First-principles data

| formula | space group | method | result |
|---|---|---|---|
| SrCa2Si3O9 | P-1 | r²SCAN | elastic constant (C44) 36.9 GPa; elastic constant (C55) 42.3 GPa; elastic constant (C66) 51.1 GPa; elastic constant (C14) -4.2 GPa; elastic constant (C15) -1.1 GPa; elastic constant (C16) -13.6 GPa |
| C26H22N6 | P-1 | r2SCAN+rVV10 | elastic constant (C45) -1.9 GPa; elastic constant (C46) -1.0 GPa; elastic constant (C56) -0.2 GPa |
| (C₈H₁₄N₂)Cl₂ | P-1 | r2SCAN+rVV10 | elastic constant (C24) 1.1 GPa; elastic constant (C25) -0.5 GPa; elastic constant (C26) -3.0 GPa; elastic constant (C34) 5.6 GPa; elastic constant (C35) -9.6 GPa; elastic constant (C36) -0.7 GPa |
| Zr2Zn3In3 | Pmmm | r²SCAN | elastic constant (C11) 182 GPa; elastic constant (C12) 63.3 GPa; elastic constant (C13) 57.8 GPa; elastic constant (C22) 177 GPa; elastic constant (C23) 57.8 GPa; elastic constant (C33) 171 GPa |
| TlV₅Se₈ | Cm | r²SCAN | elastic constant (C46) 11.0 GPa |
| LaCoC₂ | P4₁ | r²SCAN | elastic constant (C16) 1.1 GPa |
| Sr₃Mn₂ZrO₉ | P-3m1 | r2SCAN+U | elastic constant (C11) 332 GPa; elastic constant (C12) 101 GPa; elastic constant (C13) 105 GPa; elastic constant (C33) 307 GPa; elastic constant (C44) 121 GPa; elastic constant (C14) -5.5 GPa |
| BaMg₂Ir | Cmcm | r²SCAN | elastic constant (C11) 81.9 GPa; elastic constant (C12) 25.3 GPa; elastic constant (C13) 39.2 GPa; elastic constant (C22) 59.1 GPa; elastic constant (C23) 19.5 GPa; elastic constant (C33) 68.6 GPa |